CrNbN (No. 129) (-1.5% biaxial strain in the (001) plane, other dimensions held) was studied in DFT-PBE, where its calculated band gap equals 0.00 eV.
Ni4Pt2FeCo (No. 47) (+0.8% biaxial strain in the (001) plane) was studied in DFT (LDA), where its mean density of states in a window of roughly ±0.2 eV centred on EF equals 1.341 states/eV per atom, its spin polarisation of the electronic states near the Fermi level equals -59.86 %, its maximum site-projected spin moment equals 2.709 μ_B, its energy relative to the unstrained structure equals 1.242 meV atom⁻¹ and its average in-plane stress (σxx + σyy)/2 (tensile > 0) equals 2.455 GPa.
Ge5SiN8 (No. 82) (-1% biaxial strain in the (001) plane) was studied in DFT-r2SCAN, where its volume equals 10.9 Å3/atom.
FeLiC2O6 (No. 155) (+0.75% uniaxial strain along [0001]) was studied in DFT-PBE, where its net spin moment equals 0.50 μB per atom.
Within SevenNet-l3i5 (machine-learned potential), NbTaY2O8 (No. 5) (-1% biaxial strain in the (001) plane) is found to have an energy relative to the unstrained structure of 1.471 meV atom⁻¹ and an average in-plane stress (σxx + σyy)/2 (tensile > 0) of -1.929 GPa.
Within DFT-r2SCAN, Zn2Cd2S3Se (No. 160) (+3% uniaxial strain along [0001], other dimensions held) is found to have a CBM effective mass of 0.14 m₀.
double perovskite BiYBa2O6 was studied in HSE06@PBE, where its calculated band gap equals 3.56 eV.
Al6Zn3Nb4Si3 (No. 25) was studied in DFT-PBEsol, where its volumetric mass density equals 5.633 g/cm^3, its mean nearest-neighbour distance equals 2.622 Å, its lattice parameter along the a axis equals 3.703 Å, its b-axis lattice constant equals 7.460 Å, its cell length c equals 8.686 Å and its ⟨d⟩ from the Al site to its 12 NNs equals 2.788 Å.
Within DFT-PBE, Ni2PtFe (No. 10) is found to have a net spin moment of 1.13 μB per atom.
Within DFT-PBE, Ti6Co3Al7 (Pmm2) (at 10 GPa) is found to have a longest Al–neighbour distance in the first coordination sphere of 2.863 Å and a ΔV/V0 of -6.632 %.
Zintl phase sodium thallide was studied in DFT-PBEsol, where its mean density of states in a window of roughly ±0.2 eV centred on EF equals 0.405 states/eV per atom and its Fermi-surface average of vF equals 6.659 10⁵ m/s.
NiCo3Si8 (No. 139) (+2.25% biaxial strain in the (001) plane) was studied in DFT-PBE, where its mean density of states in a window of roughly ±0.4 eV centred on EF equals 0.272 states/eV per atom, its energy relative to the unstrained structure equals 8.051 meV atom⁻¹ and its average in-plane stress (σxx + σyy)/2 (tensile > 0) equals 4.507 GPa.
Within PET-OMat-S (machine-learned potential), alpha-nickel monosulfide (No. 194) (+2.4% biaxial strain in the (11-20) plane) is found to have an energy relative to the unstrained structure of 5.818 meV atom⁻¹ and an average in-plane stress (σxx + σyy)/2 (tensile > 0) of 3.142 GPa.
Within DFT-PBE, AlZnTi6C2 (No. 123) is found to have a mean density of states in a window of roughly ±0.2 eV centred on EF of 0.607 states/eV per atom.
Within LAK, In3Pd8Sb (No. 187) is found to have a mean density of states in a window of roughly ±0.4 eV centred on EF of 0.422 states/eV per atom.
Within DFT-r2SCAN, tetragonal BaTiO3 (P4mm) (+1% uniaxial strain along [100]) is found to have a frequency of the lowest Γ-point optical mode (negative values denote imaginary frequencies) of -188.2 1/cm.
SnNa2Se3 (No. 2) was studied in DFT (LDA), where its CBM effective mass equals 0.20 m₀.
Within DFT-PBE, Al4As3Sb (No. 8) (+0.5% biaxial strain in the (010) plane) is found to have a reciprocal of the direction-averaged inverse hole effective mass of 0.211 m₀, an energy relative to the unstrained structure of 0.485 meV atom⁻¹ and an average in-plane stress (σxx + σyy)/2 (tensile > 0) of 0.649 GPa.
Within r2SCAN+D3(BJ), ZnIn2Se4 (I-4) is found to have a calculated band gap of 1.38 eV. Experimentally, it has a band gap of 1.82 eV (defect chalcopyrite, 298 K).
Within DFT-PBE, PbTi2SnO6 (P4/mmm) is found to have a calculated smallest direct gap of 1.314 eV.
Cr3SnO8 (C2/m) (at 9 GPa) was studied in DFT-PBEsol, where its net spin moment equals 0.50 μB per atom.
Within DFT-PBE, GeSiO4 (No. 8) is found to have a distance from silicon to the closest atom in its first coordination shell of 1.633 Å and a longest Si–neighbour distance in the first coordination sphere of 1.652 Å.
SnGeSi (Pm) was studied in DFT-PBE, where its formation energy equals 0.09 eV atom⁻¹.
Within vdW-DF-cx, B20 nickel monosilicide (+1% uniaxial strain along [001]) is found to have a mean density of states in a window of roughly ±0.2 eV centred on EF of 0.332 states/eV per atom.
HZO (No. 7) was studied in WC, where its calculated band gap equals 3.84 eV.
Within DFT-PBEsol, SnTi2SiO8 (No. 47) (at 16 GPa) is found to have a CBM effective mass of 0.87 m₀.
Within PBE+D3(BJ), Sb (Cmce) (at 2 GPa) is found to have a mean density of states in a window of roughly ±0.4 eV centred on EF of 0.335 states/eV per atom.
Within SevenNet-l3i5 (machine-learned potential), Mo2Al3 (No. 69) is found to have a formation energy of -0.04 eV atom⁻¹.
Within DFT-PBEsol, Ru6LuYC4 (No. 191) (+2.25% biaxial strain in the (0001) plane, other dimensions held) is found to have a calculated band gap of 0.00 eV.
Within DFT-PBE, ZnAuAg2 (Pmm2) is found to have a mean density of states in a window of roughly ±0.2 eV centred on EF of 0.272 states/eV per atom.
Within PET-OMAD-S (machine-learned potential), silicon carbide (No. 15) (remark: doubtful: the cells may differ in a second way, such as a distortion that only some of them made, so their differences needn't come from the stated change) is found to have a formation energy of 0.53 eV atom⁻¹. In experiments on SiC (cubic, F-43m), the formation enthalpy is -66.9 kJ/mol (298 K).
AlZnPdY (No. 216) was studied in DFT-PBE, where its volume equals 18.3 Å3/atom.